{"formula": "tetragonal ordered CdSi0.5Ge0.5P2", "sg": "#82", "xc": "r2SCAN", "polycrystalline shear wave velocity [km/s]": 3.100, "ΘD (elastic) [K]": 367.8}
{"formula": "monoclinic Cu4Ag2AsPS8", "sg": "#6", "xc": "PET-OMat-S (machine-learned potential)", "polycrystalline shear wave velocity [km/s]": 2.163, "ΘD (elastic) [K]": 269.8}
{"formula": "tetragonal intermetallic MoCoRhCu", "sg": "#119", "xc": "HSE03", "polycrystalline shear wave velocity [km/s]": 3.100, "ΘD (elastic) [K]": 444.7}
{"formula": "monoclinic intermetallic IrNi2RuCu2", "sg": "#12", "xc": "MACE-MPA-0 (machine-learned potential)", "polycrystalline shear wave velocity [km/s]": 2.719, "ΘD (elastic) [K]": 390.3}
{"formula": "monoclinic Ni2PtPdSiGe", "sg": "#11", "xc": "MACE-MPA-0 (machine-learned potential)", "polycrystalline shear wave velocity [km/s]": 2.114, "ΘD (elastic) [K]": 298.2}
{"formula": "W6PdIr", "sg": "Pm-3", "xc": "PET-OMat-S (machine-learned potential)", "polycrystalline shear wave velocity [km/s]": 2.163, "ΘD (elastic) [K]": 288.5}
{"formula": "HfZr7Si8", "sg": "Cm", "xc": "PET-MAD-S 1.6 (machine-learned potential)", "polycrystalline shear wave velocity [km/s]": 3.824, "ΘD (elastic) [K]": 484.2}
{"formula": "monoclinic ordered CdSiSb0.5As1.5", "sg": "#5", "xc": "SevenNet-l3i5 (machine-learned potential)", "polycrystalline shear wave velocity [km/s]": 1.876, "ΘD (elastic) [K]": 211.0}
{"formula": "orthorhombic intermetallic SrPdIn2Ga2", "sg": "#36", "xc": "PET-OMat-S (machine-learned potential)", "polycrystalline shear wave velocity [km/s]": 1.784, "ΘD (elastic) [K]": 208.3}
{"formula": "HfSnGe2O8", "sg": "Cmmm", "xc": "PBEsol", "polycrystalline shear wave velocity [km/s]": 3.882, "ΘD (elastic) [K]": 581.3}
{"formula": "trigonal Pb2SnP2Se6", "sg": "#143", "xc": "PET-OMAD-S (machine-learned potential)", "polycrystalline shear wave velocity [km/s]": 1.394, "ΘD (elastic) [K]": 155.1}
{"formula": "monoclinic nickel vanadium oxide Ni2V2O7", "sg": "#15", "xc": "PBEsol", "remark": "not the ground state", "polycrystalline shear wave velocity [km/s]": 2.884, "ΘD (elastic) [K]": 412.8}
{"formula": "monoclinic PtTiSn2S4Te4", "sg": "#8", "xc": "PET-MAD-S 1.6 (machine-learned potential)", "polycrystalline shear wave velocity [km/s]": 1.601, "ΘD (elastic) [K]": 179.0}
{"formula": "triclinic intermetallic Ir4Rh6Ni3Pt", "sg": "#1", "xc": "PET-OMat-S (machine-learned potential)", "polycrystalline shear wave velocity [km/s]": 2.933, "ΘD (elastic) [K]": 407.2}
{"formula": "orthorhombic ordered Cd0.5Hg0.5S0.5Se0.25Te0.25", "sg": "#38", "xc": "Stillinger-Weber (force field)", "polycrystalline shear wave velocity [km/s]": 1.917, "ΘD (elastic) [K]": 210.7}
{"formula": "triclinic ordered Ca5N2Se1.5S0.5", "sg": "#1", "xc": "SevenNet-0 (machine-learned potential)", "polycrystalline shear wave velocity [km/s]": 2.999, "ΘD (elastic) [K]": 355.3}
{"formula": "Ca3Y3P3Te2S", "sg": "Cm", "xc": "r2SCAN", "polycrystalline shear wave velocity [km/s]": 3.225, "ΘD (elastic) [K]": 358.1}
{"formula": "tetragonal ordered Ga2GeSe0.5S0.5", "sg": "#82", "xc": "SevenNet-0 (machine-learned potential)", "polycrystalline shear wave velocity [km/s]": 1.512, "ΘD (elastic) [K]": 176.9}
{"formula": "tetragonal ordered Nb5Mo0.5W0.5Sn2", "sg": "#121", "xc": "PET-OMAD-S (machine-learned potential)", "polycrystalline shear wave velocity [km/s]": 2.507, "ΘD (elastic) [K]": 320.5}
{"formula": "GdLuNi4Al10", "sg": "C2/m", "xc": "SevenNet-l3i5 (machine-learned potential)", "polycrystalline shear wave velocity [km/s]": 2.564, "ΘD (elastic) [K]": 338.4}
{"formula": "orthorhombic barium silver copper sulfide BaAgCuS2", "sg": "#67", "xc": "PBEsol", "polycrystalline shear wave velocity [km/s]": 1.863, "ΘD (elastic) [K]": 226.4}
{"formula": "orthorhombic ordered FeSi1.75Ge0.25", "sg": "#44", "xc": "PBEsol", "polycrystalline shear wave velocity [km/s]": 3.817, "ΘD (elastic) [K]": 519.4}
{"formula": "orthorhombic intermetallic Ir12Ni3Ru", "sg": "#71", "xc": "PET-OMat-S (machine-learned potential)", "polycrystalline shear wave velocity [km/s]": 2.915, "ΘD (elastic) [K]": 402.2}
{"formula": "monoclinic ordered AgAlTe0.5Se1.5", "sg": "#5", "xc": "PET-MAD-S 1.6+D3(BJ) (machine-learned potential)", "polycrystalline shear wave velocity [km/s]": 1.787, "ΘD (elastic) [K]": 203.3}
{"formula": "monoclinic CuZn3Mg2Sr2Si4", "sg": "#8", "xc": "PET-OMat-S (machine-learned potential)", "polycrystalline shear wave velocity [km/s]": 2.436, "ΘD (elastic) [K]": 299.3}
{"formula": "La2YGa6", "sg": "R-3m", "xc": "r2SCAN", "polycrystalline shear wave velocity [km/s]": 3.014, "ΘD (elastic) [K]": 348.7}
{"formula": "monoclinic ZnBeTeS", "sg": "#8", "xc": "PBEsol", "polycrystalline shear wave velocity [km/s]": 2.746, "ΘD (elastic) [K]": 332.2}
{"formula": "trigonal intermetallic Co6PdNi", "sg": "#156", "xc": "PBEsol", "polycrystalline shear wave velocity [km/s]": 3.251, "ΘD (elastic) [K]": 486.0}
{"formula": "monoclinic tantalum niobium nickel silicide TaNbNiSi2", "sg": "#8", "xc": "PBEsol", "polycrystalline shear wave velocity [km/s]": 3.837, "ΘD (elastic) [K]": 527.1}
{"formula": "orthorhombic ordered Zr3Se0.5S1.5", "sg": "#38", "xc": "PET-MAD-S 1.6 (machine-learned potential)", "polycrystalline shear wave velocity [km/s]": 2.769, "ΘD (elastic) [K]": 334.4}
{"formula": "triclinic Y5LaSb4As2", "sg": "#1", "xc": "PET-OMAD-S (machine-learned potential)", "polycrystalline shear wave velocity [km/s]": 2.343, "ΘD (elastic) [K]": 256.4}
{"formula": "hexagonal W6P5N", "sg": "#189", "xc": "SevenNet-l3i5 (machine-learned potential)", "polycrystalline shear wave velocity [km/s]": 2.718, "ΘD (elastic) [K]": 380.9}